DFT results

monoclinic Ni2Pd2Pt4Fe2CoMn [Pm, #6]
functional: OFR2
remark: doubtful: it includes the strain energy of another functional's geometry
energy of mixing from MnCoFe6Pd2Ni2 and MnCoPt6Pd2Ni2 in the Pm structure: -27.95 meV/atom